First-principles data

We ran r²SCAN on tetragonal BaAl4(100) (I4/mmm, #139) (d_slab = 6.8 Å) and found that its work function is 3.62 eV.
We ran GGA-PBEsol on tetragonal TiPd2Zn(110) (P4/mmm, #123) (d_slab = 9.1 Å) and found that its work function is 4.43 eV.
When orthorhombic TiAl(110) (Pmmm, #47) (d_slab = 7.1 Å) is calculated with AM05, the work function is 3.88 eV.
When monoclinic Si2CGe(010) (Cm, #8) (d_slab = 5.2 Å) is calculated with GGA-PBE, the work function is 4.51 eV.
When WC-type NbN(11-20) (d_slab = 7.3 Å) is calculated with GGA-PBEsol, the work function is 4.14 eV. Experiment gives NbN (phase not stated) a work function of 3.92 eV.
When orthorhombic ordered Hf0.5Ti0.5Si2(110) (F222, #22) (d_slab = 8.5 Å) is calculated with rev-vdW-DF2, the work function is 4.36 eV.
When monoclinic NiFe(100) (C2, #5) (d_slab = 6.0 Å) is calculated with r²SCAN, the work function is 5.02 eV.
We ran r2SCAN+SOC on the (11-20) surface of InGaTe2 (R-3m) (8.5 Å film) and found that its work function is 4.68 eV.
When tetragonal InBi(001) (P4/nmm, #129) (d_slab = 14.6 Å) is calculated with GGA-PBE, the work function is 4.12 eV.
When the (110) surface of EuO (Fm-3m) (3.5 Å film) is calculated with GGA-PBEsol, the work function is 2.29 eV. Experiment gives EuO (Fm-3m) a work function of 2 eV.
We ran WC on Au(111) (d_slab = 11.8 Å) and found that its work function is 5.32 eV. Experiment gives it a work function of 5.3 eV (single crystal, (111) face).
We ran LDA on hexagonal NbSiC2(10-10) (P63mc, #186) (d_slab = 13.7 Å) and found that its work function is 4.03 eV.
We ran LDA on a two-dimensional (2D) nanosheet of rhombohedral TiGePTe2 (R3m, #160) (3 layers thick) (remark: doubtful) and found that its work function is 5.13 eV.
When the (010) surface of TiTaAgAl3 (Amm2) (8.0 Å film) is calculated with GGA-PBE, the work function is 4.05 eV.
We ran LDA on cubic MnSe2(001) (Pa-3, #205) (d_slab = 5.8 Å) (remark: not the ground state; doubtful) and found that its work function is 4.81 eV.
We ran GGA-PBEsol on orthorhombic Sn(100) (Imma, #74) (d_slab = 14.4 Å) and found that its work function is 4.01 eV. In the lab, Sn (I41/amd) shows a work function of 4.4 eV ((100) face).